[MACE-MPA-0 (machine-learned potential)] monoclinic Sc6O5 (space group C2/m): shear modulus (Hill average) = 90.86 GPa, Young's modulus (Hill average) = 231.2 GPa, Poisson's ratio (Hill average) = 0.272, longitudinal speed of sound in a polycrystal = 8.302 km/s, transverse speed of sound in a polycrystal = 4.644 km/s, elastic Debye temperature = 662.6 K
[DFT-LDA] tetragonal Ni6PtFe7 (space group P4/mmm), Co incorporated on the Ni sublattice (site 2 of 3), dopant: Co, 16.7%: density of states within about 0.4 eV of the Fermi level = 1.159 states/eV per atom, spin polarisation near the Fermi level = 0.99 %, net spin moment of the cell = 19.9 μB, largest spin moment on one atom = 2.405 μB
[r2SCAN meta-GGA] rhombohedral GaZr2C(11-20) (space group R-3m), slab thickness = 8.2 Å: work function = 3.10 eV
[HSE06 hybrid DFT] hexagonal In2PtIrMg4(11-20) (space group P-6m2), slab thickness = 4.6 Å (remark: doubtful): density of states within about 0.2 eV of the Fermi level = 0.366 states/eV per atom
[SOGGA] rhombohedral CrCoLa2O6 (space group R-3), neutral La monovacancy, supercell of 40 atoms: net spin moment of the cell = 8.997 μB, largest spin moment on one atom = 2.101 μB
[r2SCAN+D4+SOC] orthorhombic Ga2InSb3 (space group Cmc21) (remark: doubtful: it includes the strain energy of another functional's geometry): formation energy = -0.19 eV per atom
[DFT (PBEsol)] monoclinic Ni3Pd(010) (space group C2/m), slab thickness = 3.9 Å: mean distance to the nearest neighbour = 2.370 Å, distance between the film's outermost nuclei = 2.685 Å, shortest distance between two atoms = 2.279 Å
[r2SCAN meta-GGA] trigonal GaBAs2(11-20) (space group P3m1), slab thickness = 7.3 Å: surface energy = 0.46 J/m²
[rMS-RPBEl] cubic RuMoTaTi (space group F-43m), W incorporated on the Mo sublattice, site fraction 1/8: density of states within about 0.4 eV of the Fermi level = 0.665 states/eV per atom
[r2SCAN+rVV10] tetragonal Mn3Ta2Hf(110) (space group P4/mmm), slab thickness = 4.3 Å: magnetic moment = 0.96 μB per atom
[DFT (PBEsol)] Sc4GaN5 (space group Immm), (010) surface, 6.7 Å film: ionization energy = 3.86 eV
[HSE06 hybrid DFT] TiNb3CN3 (space group Pm-3m), neutral N vacancy, 32-atom cell: density of states within about 0.4 eV of the Fermi level = 0.350 states/eV per atom
[DFT (PBEsol)] rhombohedral FeLa2MgS6 (space group R-3): magnetic moment = 0.18 μB per atom
[r2SCAN meta-GGA] Ca3PbH2 (space group Cmcm), (110) surface, 13.9 Å film: ionization energy = 2.92 eV
[DFT-LDA] orthorhombic Zr3CAs (space group Cmcm), P incorporated on the As sublattice, site fraction 1/6: density of states within about 0.4 eV of the Fermi level = 0.456 states/eV per atom
[HSE06 hybrid DFT] orthorhombic Cu2PtCo2(110) (space group Immm), slab thickness = 4.2 Å (remark: doubtful: the cells may be in different spin or electronic states, so their differences needn't come from the stated change): magnetic moment = 0.87 μB per atom